Calculated properties

Task: estimate the hybrid DFT (HSE06) result for the O–O complex (OP–OP) in cubic InP (F-43m).
Answer: transition level above valence band (+2/0) 0.69 eV and transition level below conduction band (+2/0) 0.66 eV

Q: What does hybrid DFT (HSE06) give for an O vacancy defect (VO) in Ba2O6SrTe (R-3) (remark: further charges may be stable)?
A: The transition level above valence band (+2/0) is 2.57 eV and the transition level below conduction band (+2/0) is 2.71 eV.

Q: What does hybrid DFT (HSE06) give for vanadium at the Li position in Li7NbO6 (R3) (9b site (0.01, 0.39, 0.46)) (remark: further charges may be stable; The perfect crystal gains by a distortion that a defect or a carrier set off in another calculation, so it is probably unstable at 0 K, and these numbers are for the undistorted form)?
A: The transition level above valence band (+4/+3) is 1.47 eV, the transition level below conduction band (+4/+3) is 3.89 eV, the transition level above valence band (+3/+2) is 2.29 eV, the transition level below conduction band (+3/+2) is 3.07 eV, the transition level above valence band (+2/+1) is 3.53 eV and the transition level below conduction band (+2/+1) is 1.83 eV.

Q: What does hybrid DFT (HSE06) give for H at an interstitial site (H_i) in MgO4Se (Pnma)?
A: The transition level above valence band (+1/-1) is 3.42 eV and the transition level below conduction band (+1/-1) is 2.21 eV.

Task: estimate the hybrid DFT (HSE06) result for H at an interstitial site (H_i) in Cu2S2Se2SiZn (C2).
Answer: transition level above valence band (+1/-1) 0.94 eV and transition level below conduction band (+1/-1) 1.12 eV

Task: estimate the r2SCAN+rVV10 with HSE06 band edges result for a Se vacancy defect (VSe) in Li2Se3Sn (Cc) (4a site at (0.12, 0.1, 0.37)) (remark: further charges may be stable).
Answer: transition level above valence band (+2/+1) 0.15 eV, transition level below conduction band (+2/+1) 2.06 eV, transition level above valence band (+1/0) 0.44 eV and transition level below conduction band (+1/0) 1.77 eV

Q: What does hybrid DFT (HSE06) give for K at the Ba position (KBa) in Ruddlesden–Popper Ba3O7Sn2 (4e (0, 0, 0.19)) (remark: further charges may be stable)?
A: The transition level above valence band (+1/0) is 0.37 eV, the transition level below conduction band (+1/0) is 3.17 eV, the transition level above valence band (0/-1) is 0.51 eV and the transition level below conduction band (0/-1) is 3.03 eV.

Q: What does PBE0 give for the W–H complex (W_Hf–H_i) in monoclinic HfO2 (P21/c) (remark: some electrons of W_Hf–H_i(-2) may be the host's own)?
A: The transition level above valence band (-1/-2) is 5.40 eV.

Q: What does r2SCAN with HSE06 band edges give for Ho at the Th position (HoTh) in Mo4O16Rb4Th (C2/c) (remark: 4f levels left out)?
A: The transition level above valence band (0/-1) is 1.46 eV and the transition level below conduction band (0/-1) is 3.69 eV.

Task: estimate the r2SCAN with HSE06 band edges result for Li on Mg's site in MgZn4S5 (P3m1) (site 1a at 0 0 0) (remark: further charges may be stable).
Answer: transition level above valence band (0/-1) 0.48 eV and transition level below conduction band (0/-1) 2.97 eV

Task: estimate the r2SCAN+rVV10 with HSE06 band edges result for As at the S position (AsS) in S3Ti (P21/m) (2e (0.03, 0.25, 0.82)) (remark: further charges may be stable).
Answer: transition level above valence band (+3/+1) 0.11 eV, transition level below conduction band (+3/+1) 0.98 eV, transition level above valence band (+1/0) 0.25 eV, transition level below conduction band (+1/0) 0.84 eV, transition level above valence band (0/-1) 0.61 eV and transition level below conduction band (0/-1) 0.48 eV

Task: estimate the r2SCAN with HSE06 band edges result for a Ba vacancy defect (VBa) in Ba2Nb2O7 (Cmc21) (4a site at (0, 0.05, 0)).
Answer: transition level above valence band (+2/+1) 0.65 eV, transition level below conduction band (+2/+1) 3.61 eV, transition level above valence band (+1/0) 1.08 eV, transition level below conduction band (+1/0) 3.18 eV, transition level above valence band (0/-2) 1.22 eV and transition level below conduction band (0/-2) 3.04 eV

Q: What does hybrid DFT (HSE06) give for the Mg–vacancy complex (MgGa–VGa) in α-GaN (remark: the host may rearrange around Mg_Ga–v_Ga(+1); the host may rearrange around Mg_Ga–v_Ga(0); Mg_Ga–v_Ga can rearrange into a lower defect)?
A: The transition level above valence band (+1/0) is 1.07 eV and the transition level below conduction band (+1/0) is 2.13 eV.

Q: What does r2SCAN with HSE06 band edges give for S on Cd's site in CdZnS2 (Pna21)?
A: The transition level above valence band (-1/-2) is 1.82 eV and the transition level below conduction band (-1/-2) is 0.86 eV.

Task: estimate the r2SCAN with HSE06 band edges result for Al at the Be position (AlBe) in B2BeNa2O5 (C2/c).
Answer: transition level above valence band (+1/0) 5.89 eV, transition level below conduction band (+1/0) 0.87 eV, transition level above valence band (0/-1) 6.19 eV and transition level below conduction band (0/-1) 0.57 eV

Task: estimate the hybrid DFT (HSE06) result for O on the N site (ON) in MgN5O2P3Sr (P21/c) (4e (0.32, 0.02, 0.7)).
Answer: transition level above valence band (+1/-1) 3.26 eV and transition level below conduction band (+1/-1) 2.36 eV